First-principles data

r²SCAN run on Sc2MnRh5B2 (space group P4/mbm), chromium atom occupying a manganese lattice site (Cr_Mn), 1 out of 4 (remark: not the ground state) finished: cell parameter a = 9.324 angstrom, c-axis lattice parameter = 3.049 angstrom, mean dopant-site bond length (CN = 8) = 2.613 angstrom, change in average atomic volume = -0.030 %
r²SCAN run on LiCuIn2Se4 (space group I-42m), Ge substituting for In, 1 in 8 finished: cell parameter a = 5.878 angstrom, c-axis lattice parameter = 11.66 angstrom, mean dopant-site bond length (CN = 4) = 2.547 angstrom, change in average atomic volume = -0.436 %
PBEsol run on Ti2Fe2RhPtAl2 (space group P-4m2), gold atom occupying a rhodium lattice site (Au_Rh), 1 out of 4 finished: cell parameter a = 4.218 angstrom, c-axis lattice parameter = 5.993 angstrom, mean dopant-site bond length (CN = 8) = 2.627 angstrom, change in average atomic volume = 1.478 %
r²SCAN run on SrLaRh2N2 (space group P-4m2), phosphorus atom occupying a nitrogen lattice site (P_N), 1 out of 8 finished: cell parameter a = 3.868 angstrom, c-axis lattice parameter = 7.676 angstrom, mean dopant-site bond length (CN = 2) = 2.085 angstrom, change in average atomic volume = 4.654 %
r²SCAN run on Hf2Ti3CN4 (space group I4mm), Zr substituting for Hf (next to 1 C and 5 N), 10% Zr finished: cell parameter a = 3.103 angstrom, c-axis lattice parameter = 22.02 angstrom, mean dopant-site bond length (CN = 6) = 2.254 angstrom, change in average atomic volume = 0.188 %
r²SCAN run on Hf2MoIn (space group P4/mmm) finished: cell parameter a = 3.447 angstrom, c-axis lattice parameter = 6.699 angstrom, ρ = 11.85 g cm⁻³, mean nearest-neighbor separation = 2.911 angstrom, minimum distance between any two atoms = 2.862 angstrom
PBEsol run on Ba2ScBiO6 (space group R-3) finished: cell parameter a = 5.904 angstrom, c-axis lattice parameter = 14.43 angstrom
HSE06 run on BaMgTe2O7 (space group Ama2), Bi substituting for Te (4-fold site), 1 in 12 finished: cell parameter a = 5.578 angstrom, unit-cell edge length b = 15.40 angstrom, c-axis lattice parameter = 7.324 angstrom, mean dopant-site bond length (CN = 4) = 2.098 angstrom, change in average atomic volume = 0.590 %
r²SCAN run on Rb2BaSn2Se4 (space group C2/m), phosphorus atom occupying a selenium lattice site (P_Se) (6-fold site), 1 out of 12 finished: cell parameter a = 18.55 angstrom, unit-cell edge length b = 4.222 angstrom, c-axis lattice parameter = 8.948 angstrom, mean dopant-site bond length (CN = 2) = 2.564 angstrom, change in average atomic volume = -1.495 %
PBEsol run on florenskyite (TiFeP) finished: cell parameter a = 5.929 angstrom, unit-cell edge length b = 3.581 angstrom, c-axis lattice parameter = 6.720 angstrom, ρ = 6.271 g cm⁻³, mean nearest-neighbor separation = 2.320 angstrom, minimum distance between any two atoms = 2.212 angstrom
r²SCAN run on Ti3MoPt (space group Cmcm) finished: cell parameter a = 4.428 angstrom, unit-cell edge length b = 15.90 angstrom, c-axis lattice parameter = 4.428 angstrom, ρ = 9.263 g cm⁻³, mean nearest-neighbor separation = 2.687 angstrom, minimum distance between any two atoms = 2.676 angstrom
r²SCAN run on RhCo2Ni3Al6 (space group Amm2) finished: cell parameter a = 2.860 angstrom, unit-cell edge length b = 5.681 angstrom, c-axis lattice parameter = 17.52 angstrom